r2SCAN run on Cd₂Zn₂Mn₃Sc₂ (space group Fmm2) finished: mean Cd–neighbor distance (13 nearest neighbors) = 2.923 Å